DFT results

Task: estimate the r²SCAN result for Mg$_{6}$AlGe (P4/mmm).
Answer: density 2.537 g/cm³, mean distance to the nearest neighbour 3.042 Å, lattice constant a 4.301 Å, lattice constant c 8.682 Å and mean distance from the Ge site to its 12 nearest neighbours 3.045 Å

Q: What does r2SCAN+rVV10 give for HgCP2 (P21/c)?
A: The density is 5.046 g/cm³, the mean distance to the nearest neighbour is 1.834 Å, the lattice constant a is 6.064 Å, the lattice constant b is 7.499 Å, the lattice constant c is 7.992 Å and the β of the conventional cell is 96.10 °.

Task: estimate the r²SCAN result for W$_{2}$PtIr (Amm2).
Answer: density 20.70 g/cm³, mean distance to the nearest neighbour 2.736 Å, lattice constant a 4.498 Å, lattice constant b 5.569 Å, lattice constant c 9.669 Å and mean distance from the Ir site to its 12 nearest neighbours 2.781 Å

Q: What does r²SCAN give for RuAg (P3m1)?
A: The density is 11.26 g/cm³, the mean distance to the nearest neighbour is 2.677 Å, the lattice constant a is 2.748 Å, the lattice constant c is 14.13 Å and the mean distance from the Ag site to its 12 nearest neighbours is 2.829 Å.

Task: estimate the r²SCAN result for NbCoRuSi$_{2}$ (I-4m2).
Answer: density 7.447 g/cm³, mean distance to the nearest neighbour 2.399 Å, lattice constant a 3.775 Å, lattice constant c 9.670 Å and mean distance from the Ru site to its 4 nearest neighbours 2.272 Å

Q: What does r²SCAN give for TiV$_{2}$SiC$_{4}$ (P3m1)?
A: The density is 4.074 g/cm³, the mean distance to the nearest neighbour is 1.930 Å, the lattice constant a is 3.168 Å, the lattice constant c is 10.59 Å and the mean distance from the Ti site to its 4 nearest neighbours is 2.015 Å.

Q: What does r²SCAN give for TaAu2 (P6/mmm)?
A: The density is 18.57 g/cm³, the mean distance to the nearest neighbour is 2.705 Å, the lattice constant a is 4.644 Å, the lattice constant c is 2.753 Å and the mean distance from the Ta site to its 14 nearest neighbours is 2.976 Å.

Task: estimate the r²SCAN result for Ag2InGa (P4/mmm).
Answer: density 8.838 g/cm³, mean distance to the nearest neighbour 2.892 Å, lattice constant a 2.997 Å, lattice constant c 8.371 Å and mean distance from the Ag site to its 12 nearest neighbours 2.987 Å

Task: estimate the r²SCAN result for Mg2GeSiAs4 (I-42m).
Answer: density 3.892 g/cm³, mean distance to the nearest neighbour 2.443 Å, lattice constant a 5.608 Å, lattice constant c 12.18 Å and mean distance from the Mg site to its 4 nearest neighbours 2.572 Å

Task: estimate the r²SCAN result for MoCu6Al (P4/mmm).
Answer: density 8.373 g/cm³, mean distance to the nearest neighbour 2.535 Å, lattice constant a 4.229 Å, lattice constant c 5.590 Å and mean distance from the Cu site to its 12 nearest neighbours 2.654 Å

Q: What does r²SCAN give for rocksalt calcium oxide (Fm-3m) (+0.8% uniaxial strain along [110])?
A: The density is 3.364 g/cm³, the mean distance to the nearest neighbour is 2.394 Å, the shortest distance from Ca to its first shell of neighbours is 2.394 Å, the longest distance from Ca to its first shell of neighbours is 2.405 Å and the mean transverse strain is -0.174 %.
Experimentally, unstrained CaO (Fm-3m) has a density of 3.35 g/cm³ (theoretical density).

Q: What does r²SCAN give for SrNbNO$_{2}$ (P4mm)?
A: The density is 5.372 g/cm³, the mean distance to the nearest neighbour is 2.054 Å, the lattice constant a is 3.942 Å, the lattice constant c is 4.506 Å and the mean distance from the Sr site to its 12 nearest neighbours is 2.954 Å.

Q: What does HSE06 give for CaTaNO2 (P4mm)?
A: The density is 6.644 g/cm³, the mean distance to the nearest neighbour is 2.020 Å, the lattice constant a is 3.852 Å, the lattice constant c is 4.497 Å and the mean distance from the Ca site to its 12 nearest neighbours is 2.890 Å.

Q: What does HSE06 give for BaLi$_{2}$Se$_{2}$ (I4/mmm)?
A: The density is 4.481 g/cm³, the mean distance to the nearest neighbour is 2.738 Å, the lattice constant a is 4.122 Å, the lattice constant c is 13.48 Å and the mean distance from the Li site to its 4 nearest neighbours is 2.559 Å.

Q: What does r²SCAN give for ordered In$_{0.5}$Al$_{0.5}$As$_{0.5}$P$_{0.5}$ (P222$_{1}$)?
A: The density is 4.252 g/cm³, the mean distance to the nearest neighbour is 2.456 Å, the lattice constant a is 5.781 Å, the lattice constant b is 5.793 Å, the lattice constant c is 5.778 Å and the mean distance from the P site to its 4 nearest neighbours is 2.480 Å.

Task: estimate the r²SCAN result for RuRh (I4$_{1}$/amd).
Answer: density 12.44 g/cm³, mean distance to the nearest neighbour 2.679 Å, lattice constant a 3.794 Å, lattice constant c 7.566 Å and mean distance from the Rh site to its 12 nearest neighbours 2.680 Å